Simulation summary

## Zn$_4$Ni$_2$Ba$_3$ (C2/m)
r2SCAN results
formation energy: -0.1 eV per atom

## La2AgAuGe2 (P3m1)
r2SCAN results
states at the Fermi level per eV per atom of its element (La 5d): 0.23
states at the Fermi level per eV per atom of its element (La 4f): 0.015
states at the Fermi level per eV per atom of its element (Ag 4d): 0.015
states at the Fermi level per eV per atom of its element (Au 5d): 0.013
states at the Fermi level per eV per atom of its element (Ge 4s): 0.002
states at the Fermi level per eV per atom of its element (Ge 4p): 0.043

## Au$_4$AgY (F$\bar{4}$3m)
r2SCAN results
volume: 20 Å³ per atom

## Y4Ni3Ag (Pmm2)
r2SCAN results
bulk modulus: 78 GPa

## PdZr$_4$As (P4/mcc)
r2SCAN results
resistivity times mean free path along worst axis: 18.8 ×10⁻¹⁶ Ω m²

## Ta$_2$NaTe$_4$ (C2/m)
r2SCAN+rVV10 results
nearest neighbours (Ta–Te): 2.78 Å
nearest neighbours (Na–Te): 3.14 Å

## AgPdCa$_2$ (P4/mmm)
r2SCAN results
reflectance (450 nm): 55 %
reflectance (550 nm): 72 %
reflectance (633 nm): 76 %
reflectance (650 nm): 77 %

## monoclinic Rb2MoO4
GW (G0W0@r2SCAN) results
computed least direct gap: 7.51 eV
quasiparticle weight at valence top: 0.77
quasiparticle weight at conduction bottom: 0.87
computed band gap with spin-orbit coupling: 7.36 eV
computed least direct gap with spin-orbit coupling: 7.51 eV

## GaZnNi (Pmmm)
r2SCAN results
electrons per atom (filled shells, Ni 3d): 9.0
band centre from the Fermi level (filled shells, Ni 3d): -2.40 eV
electrons per atom (filled shells, Zn 3d): 10
band centre from the Fermi level (filled shells, Zn 3d): -7.53 eV
electrons per atom (filled shells, Ga 4s): 1.2
band centre from the Fermi level (filled shells, Ga 4s): -7.22 eV

## Bi3AmS6 (P21/m)
r2SCAN+rVV10 results
states at Fermi level with spin-orbit coupling: 0.31 per eV per atom

## Sn$_2$MnS$_4$ (Imma)
HSE06 results
computed band gap: 0.0 eV

## MnMg$_5$Se$_6$ (C2/m)
r2SCAN results
largest spin moment within a sphere: 4.45 μB